First-principles data

gaseous ReCl5⁺, doublet, cation of: rhenium pentachloride
functional: ωB97X-D3(BJ)
shortest centre–ligand Re–Cl bond distance: 2.123 Å
longest center-to-ligand Re–Cl distance: 2.210 Å
smallest chlorine–rhenium–chlorine angle: 85 deg
largest chlorine–rhenium–chlorine bond angle: 146 deg